According to ωB97M-V//ωB97X-D3(BJ), gas-phase Ni(PH₃)⁺ production via e⁻ + Ni(CO)(PH₃) → Ni(PH₃)⁺ + CO + 2e⁻ (remark: not checked against measurements; unsure, as CCSD(T) disagrees) has a thermochemical threshold energy at 0 K of 7.87 eV.
According to B2GP-PLYP-D3(BJ)//ωB97X-D3(BJ), the electron-attachment-induced fragmentation of vapor-phase GeHI₃ into GeI₃⁻ and neutral H (remark: not checked against measurements) has a thermochemical threshold energy at 0 K of -0.83 eV.
According to ωB97M-V//ωB97X-D3(BJ), the gas-phase dissociative electron attachment e⁻ + tBuNHNH2 → (CH3)3CNNH2 + H⁻ (parent molecule: tert-butylhydrazine) (remark: not checked against measurements) has a thermochemical threshold energy at 0 K of 2.60 eV.
At the B2GP-PLYP-D3(BJ)//ωB97X-D3(BJ) level, the O⁻ + CF₃C⁺ (rearranged) ion-pair channel of gas-phase CF₃CO under electron impact (parent molecule: trifluoroacetyl radical) (remark: not checked against measurements) shows a thermochemical threshold energy at 0 K of 15.15 eV.
At the r2SCAN-D4//ωB97X-D3(BJ) level, the gas-phase dissociative ionization e⁻ + Hf(NEt2)2 → Hf(NEt2)⁺ + NEt2 + 2 e⁻ (remark: not checked against measurements) shows a thermochemical threshold energy at 0 K of 9.18 eV.
According to r2SCAN-D4//ωB97X-D3(BJ), the electron-attachment-induced fragmentation of vapor-phase SnF₂(NH₂)₂ into SnF(NH₂)₂⁻ and neutral F (remark: not checked against measurements) has a thermochemical threshold energy at 0 K of 2.33 eV.
At the PBE0-D3(BJ)//ωB97X-D3(BJ) level, the gas-phase dissociative ionization e⁻ + Ir(MeCp)2 → Ir(MeCp)⁺ + MeCp + 2 e⁻ (remark: not checked against measurements) shows a thermochemical threshold energy at 0 K of 10.82 eV.
According to ωB97M-V//ωB97X-D3(BJ), the gas-phase ion-pair dissociation e⁻ + NbO₂F → NbO₂⁺ + F⁻ + e⁻ (remark: not checked against measurements) has a thermochemical threshold energy at 0 K of 10.58 eV.
According to r2SCAN-D4//ωB97X-D3(BJ), the gas-phase dissociative electron attachment e⁻ + Ni(CO)3 → Ni(CO)2⁻ + CO (remark: not checked against measurements; the double hybrid and the other functionals disagree) has a thermochemical threshold energy at 0 K of 0.93 eV.
According to PBE0-D3(BJ)//ωB97X-D3(BJ), the electron-attachment-induced fragmentation of vapor-phase SiH₃F into SiH₃⁻ and neutral F (remark: not checked against measurements) has a thermochemical threshold energy at 0 K of 4.86 eV.
According to PBE0-D3(BJ)//ωB97X-D3(BJ), the gas-phase dissociative electron attachment e⁻ + SiCl3(OPh) → SiCl3 + OPh⁻ (remark: not checked against measurements) has a thermochemical threshold energy at 0 K of 1.79 eV.
At the ωB97M-V//ωB97X-D3(BJ) level, the gas-phase dissociative ionization e⁻ + IrBr(CO) → IrBr + CO⁺ + 2 e⁻ (remark: not checked against measurements) shows a thermochemical threshold energy at 0 K of 16.54 eV.
At the PBE0-D3(BJ)//ωB97X-D3(BJ) level, the gas-phase dissociative electron attachment e⁻ + BCl(AsH3) → B(AsH3)⁻ (as loosely held pieces) + Cl (remark: not checked against measurements; the neutral has a lower form) shows a thermochemical threshold energy at 0 K of 3.93 eV.
At the B2GP-PLYP-D3(BJ)//ωB97X-D3(BJ) level, the gas-phase dissociative ionization e⁻ + AlMe2(GeH3) → AlMe(GeH3)⁺ + CH3 + 2 e⁻ (remark: not checked against measurements) shows a thermochemical threshold energy at 0 K of 9.54 eV.
At the PBE0-D3(BJ)//ωB97X-D3(BJ) level, the gas-phase ion-pair formation e⁻ + GaMe2(CH2SiMe3) → GaMe(CH2SiMe3)⁺ + CH3⁻ + e⁻ (remark: not checked against measurements) shows a thermochemical threshold energy at 0 K of 8.80 eV.
At the ωB97M-V//ωB97X-D3(BJ) level, the gas-phase dissociative electron attachment e⁻ + Zr(CH2SiMe3)Cl3 → ZrCl3⁻ + CH2SiMe3 (remark: not checked against measurements; a ground state's spin is unsure) shows a thermochemical threshold energy at 0 K of 1.75 eV.